Calculated properties

| compound | space group | method | remark | energy relative to the P212121 structure [meV/atom] |
|---|---|---|---|---|
| UO3 | Pm-3m | LAK | doubtful: it includes the strain energy of another functional's geometry | -47.61 |
| tellurium disulfide (TeS₂) | P6₃/mmc | r2SCAN meta-GGA | doubtful: it includes the strain energy of another functional's geometry | 219.1 |